1. a Si dangling bond (backed by three O) near the interface of SiO2 on Si0.75Ge0.25(001) strained to Si, 3.6 Å into the amorphous SiO2 from interface 2, total charge 0, reaction: Si-H + NH3 → Si-NH2 + H2: r2SCAN meta-GGA (remark: one path at one site in one model; the products have a lower arrangement; not checked against measurements) energy of the final state relative to the neutral passivated site alone and NH3 in the gas -0.30 eV